First-principles data

r2SCAN+rVV10//rev-vdW-DF2 run on the reaction Mo(CH3C(CH2)(CH3)N)((CH3)3CN)* → Mo((CH3)3CN)* + CH3C(CH2)(CH3)N* on Mo/N-terminated β-Mo2N(001) (remark: this method puts whole depositions too far uphill; the program warned about an electronic state) finished: ΔE_rxn (species adsorbed separately) = 1.35 eV
r2SCAN-D4/SMD//B3LYP-D4 run on the aqueous oxidation of the Ge-Si bond of GeH2(SiH3)-SiH3 (a cluster model of SiGe) by H2O2 with NH3, 3 further explicit waters, etchant at 1 mol/L, its parts already together, multistep oxidation (remark: this method missed its lab check; the vibrations don't confirm a saddle) finished: Gibbs energy of the third transition state relative to the separated reactants (Ge-O forms, O-O breaks and 2 H transfers, 25 °C) = 76.4 kJ/mol